Calculated properties

[HSE06] CCsN4O2 [P-1]: calculated Eg = 2.67 eV
[HSE06] F6MoV [C2/m]: calculated Eg = 2.33 eV
[HSE06] MgO6Sr2Te [C2/m]: calculated Eg = 4.66 eV
[HSE06] PF5 [P63/mmc]: calculated Eg = 9.78 eV